Simulation summary

[HSE06 hybrid DFT] Cd₂PdPtH₈ [C2/m] (remark: without LO-TO splitting): highest zone-center phonon = 2122 cm⁻¹
[vdW-DF-C09] AsSeCl [P3m1]: calculated smallest direct gap = 1.034 eV
[PET-OMat-S (machine-learned potential)] Pd₂AgSn₂ [P3̄m1]: lowest optical phonon at the zone centre (negative if imaginary) = 67.97 cm⁻¹
[HSEsol] VPt₄ [I4/m]: density of states within about 0.2 eV of the Fermi level = 0.793 states/eV per atom
[MACE-MPA-0 (machine-learned potential)] MgSc₂Zr [P4/mmm]: elastic constant C44 = 53.50 GPa, Poisson's ratio (Hill average) = 0.244, longitudinal speed of sound in a polycrystal = 5.055 km/s, transverse speed of sound in a polycrystal = 2.942 km/s, elastic Debye temperature = 339.9 K
[RS-DDH] CsZn₂BO₃Cl₂ [R32]: calculated smallest direct gap = 8.087 eV
[DFT (PBEsol)] LuBiO₃ [R3̄]: calculated band gap = 2.38 eV
[DFT (PBEsol)] Ga₃AlAs₃Sb [R3m]: formation energy = -0.26 eV per atom
[HSE06+D3(BJ)] laitakarite (Bi₄Se₃), -4.5% uniaxial deformation along [11̄00], cell otherwise fixed: energy relative to the unstrained cell = 18.72 meV/atom, uniaxial stress, positive in tension = -4.684 GPa
[optPBE-vdW] PtNO₂F₆ [Cmmm], 3 GPa: density of states within about 0.2 eV of the Fermi level = 0.675 states/eV per atom, spin polarisation near the Fermi level = -69.14 %, largest spin moment on one atom = 0.445 μB
[HSE06 hybrid DFT] YCu2Al3 [P6/mmm]: density of states within about 0.2 eV of the Fermi level = 0.217 states/eV per atom, shear modulus (Hill average) = 76.00 GPa, Young's modulus (Hill average) = 182.2 GPa, elastic constant C11 = 188.2 GPa, elastic constant C12 = 46.45 GPa, elastic constant C13 = 58.28 GPa
[DFT (PBEsol)] Pt5Pd3 [R-3m]: elastic constant C33 = 371.5 GPa, elastic constant C44 = 56.96 GPa, Poisson's ratio (Hill average) = 0.376, longitudinal speed of sound in a polycrystal = 4.404 km/s, transverse speed of sound in a polycrystal = 1.962 km/s, elastic Debye temperature = 268.4 K